Computed values

formula & space group & system & method & distance from the Pt atom to its nearest neighbour, P (charge +2) [Å] & displacement of the Pt atom from the lattice site (charge +2) [Å] & distance from the Pt atom to its nearest neighbour, P (charge +1) [Å] & displacement of the Pt atom from the lattice site (charge +1) [Å] & distance from the Pt atom to its nearest neighbour, P (charge 0) [Å] & displacement of the Pt atom from the lattice site (charge 0) [Å] \\
\hline
ordered In$_{0.25}$Al$_{0.75}$P & P$\bar{4}$3m & Pt-for-Al substitution ($\mathrm{Pt_{Al}}$), ordered alloy & r²SCAN & 2.33 & 0.01 & 2.34 & 0.05 & 2.35 & 0.10 \\